DFT results

D022 Ni<sub>3</sub>V
functional: derived from r2SCAN, and from the RPA on the lowest face (on RPBE's orbitals, with r2SCAN's relaxation)
product of shear modulus and interatomic spacing divided by the surface energy in the random phase approximation: 9.4

Zn<sub>2</sub>Sr<sub>3</sub>Sb<sub>4</sub> in C2/m, #12
functional: r2SCAN+rVV10
V/N: 29.6 Å3/atom

AlGeTe<sub>3</sub> in P-31m, #162
functional: r²SCAN
V/N: 31.3 Å3/atom

orthorhombic Mo<sub>3</sub>Y<sub>2</sub>O<sub>12</sub> in Pbcn, #60, vanadium dopant on an Y site
functional: the study of a defect in HSE06 (with r2SCAN's lattice and size correction)
E<sub>C</sub> − E<sub>D</sub> (HSE06): 3.14 eV
E<sub>A</sub> − E<sub>VBM</sub> of the defect (HSE06): 4.28 eV
depth of the deepest CTL from the closest band edge (HSE06 hybrid functional): 2.43 eV